{"formula": "orthorhombic OsC₄O₄", "sg": "Ibam, orthorhombic", "xc": "LDA", "calculated min. direct gap [eV]": 2.273}